Simulation summary

When the reaction CHCHC* + O* → CCHC* + OH* on Rh(111) is calculated with rev-vdW-DF2, the r(C···H) of the scissile bond in the transition structure is 1.43 angstrom, the r(H···O) of the newly forming bond in the transition structure is 1.21 angstrom, the rigid-slab imaginary frequency at the first-order saddle point, given as a positive number is 1493 cm^-1, the net Bader charge on the adsorbate in the activated complex is -1.05 e and the zero-point energy correction to the forward activation energy is -0.15 eV.